Calculated properties

Crystal	Symmetry	System	Theory	Remark	Result
InAl3As2Sb2	P3m1	Sn substituting for As (next to 4 Al), site fraction 1/8	r²SCAN	-	lattice constant a 4.249 Å; lattice constant c 14.21 Å; mean distance from the doped site to its 4 nearest neighbours 2.616 Å; change in volume per atom 1.411 %
BaCa3Pd8	P3m1	-	r²SCAN	-	lattice constant a 5.481 Å; lattice constant c 9.022 Å
Ti3Sn6S6PSe11	Cm	-	rVV10	-	lattice constant a 13.25 Å; lattice constant b 11.30 Å; lattice constant c 9.121 Å
ZrPtSe2Te2	P3m1	As substituting for Se (next to 3 Zr), site fraction 1/8	r²SCAN+D3(BJ)	-	lattice constant a 3.875 Å; lattice constant c 11.64 Å; mean distance from the doped site to its 3 nearest neighbours 2.652 Å; change in volume per atom -1.877 %
LaPtGa3	Fmm2	-	r²SCAN	doubtful: the k-mesh, or the interpolation on it, may be too coarse	lattice constant a 6.171 Å; lattice constant b 6.188 Å
Al7P5As2	Cm	Sn substituting for Al (site 6 of 7), site fraction 1/21	r²SCAN	-	lattice constant a 17.07 Å; lattice constant b 3.937 Å; lattice constant c 9.592 Å; mean distance from the doped site to its 4 nearest neighbours 2.530 Å; change in volume per atom 0.782 %
Y2PtGa2	-	thin (010)-oriented layer, around 8 Å in thickness, indices relative to the ordered structure's axes	PBEsol	-	lattice constant a 10.38 Å; lattice constant b 10.53 Å; mean distance to the nearest neighbour 2.675 Å; height between the outermost atoms 6.812 Å
Ca5LaN4	C2/m	-	r²SCAN	-	lattice constant a 15.61 Å; lattice constant b 3.635 Å; lattice constant c 7.394 Å; density 3.198 g/cm³; mean distance to the nearest neighbour 2.437 Å; β of the conventional cell 101.9 °
MgTe	F-43m	Zr substituting for Mg, site fraction 1/16	HSE06	-	lattice constant a 6.483 Å; mean distance from the doped site to its 4 nearest neighbours 2.899 Å; change in volume per atom 0.922 %
Cu5AlP	P4/mmm	-	r²SCAN	-	lattice constant a 3.798 Å; lattice constant c 6.163 Å
Pt4Cu5Ge	P-1	-	r²SCAN	-	lattice constant a 4.452 Å; lattice constant b 5.294 Å; lattice constant c 6.121 Å; density 14.56 g/cm³; mean distance to the nearest neighbour 2.538 Å; shortest distance between two atoms 2.493 Å
Hf2ZrTaS8	C2/m	-	r²SCAN+D3(BJ)	-	lattice constant a 11.75 Å; lattice constant b 7.130 Å; lattice constant c 8.520 Å; density 5.685 g/cm³; mean distance to the nearest neighbour 2.498 Å; β of the conventional cell 133.5 °
ZnSe	-	Ge substituting for Zn, site fraction 1/16	r²SCAN	-	lattice constant a 5.707 Å; mean distance from the doped site to its 4 nearest neighbours 2.684 Å; change in volume per atom 2.213 %
CaZrMn4Si4	P4/mmm	Al substituting for Si (site 2 of 2), site fraction 1/16	PBEsol	-	lattice constant a 3.783 Å; lattice constant c 10.36 Å; mean distance from the doped site to its 5 nearest neighbours 2.450 Å; change in volume per atom 0.840 %
Fe2B3	P63/mmc	Ni substituting for Fe, doped with 25% nickel	r²SCAN	-	lattice constant a 2.791 Å; lattice constant c 11.67 Å; mean distance from the doped site to its 7 nearest neighbours 2.061 Å; change in volume per atom 1.766 %
TiCuAl5	Cm	-	PBEsol	-	lattice constant a 4.895 Å; lattice constant b 2.786 Å; lattice constant c 15.96 Å; density 3.776 g/cm³; mean distance to the nearest neighbour 2.711 Å; mean distance from Cu to its 12 nearest neighbours 2.727 Å
Co2AsTe2	P63/mmc	-	r²SCAN+D3(BJ)	-	lattice constant a 3.657 Å; lattice constant c 16.18 Å; density 7.938 g/cm³; mean distance to the nearest neighbour 2.459 Å; mean spacing of the layers 8.089 Å
Cd2Hg2ZnTe5	I-4m2	As substituting for Te (next to 4 Hg), doped with 20% arsenic	r²SCAN	-	lattice constant a 4.444 Å; lattice constant c 32.66 Å; mean distance from the doped site to its 4 nearest neighbours 2.622 Å; change in volume per atom -4.970 %
Sb2AsS2	C2/m	Be substituting for As, site fraction 1/6	r²SCAN+D3(BJ)	-	lattice constant a 10.82 Å; lattice constant b 3.959 Å; lattice constant c 12.36 Å; mean distance from the doped site to its 3 nearest neighbours 2.350 Å; change in volume per atom -0.829 %
Ru3Ir2	P-6m2	-	r²SCAN	-	lattice constant a 2.717 Å; lattice constant c 21.56 Å
Zr2TiNi	P4/mmm	-	r²SCAN	-	lattice constant a 3.168 Å; density 6.620 g/cm³; mean distance to the nearest neighbour 2.826 Å; mean distance from Zr to its 13 nearest neighbours 2.999 Å
V2Pd9Ni	P4/mmm	Au substituting for Pd (site 2 of 4), site fraction 1/36	r²SCAN	-	lattice constant a 3.860 Å; lattice constant c 11.66 Å; mean distance from the doped site to its 12 nearest neighbours 2.779 Å; change in volume per atom 0.465 %
Ti3Se4	C2/m	-	r²SCAN	-	lattice constant a 13.52 Å; lattice constant b 3.559 Å; lattice constant c 6.492 Å; density 5.556 g/cm³; mean distance to the nearest neighbour 2.555 Å; β of the conventional cell 118.5 °
alpha-cristobalite SiO2	-	Fe substituting for Si, doped with 6.25% iron	r²SCAN	-	lattice constant a 4.972 Å; lattice constant c 6.996 Å; mean distance from the doped site to its 4 nearest neighbours 1.769 Å; change in volume per atom 0.492 %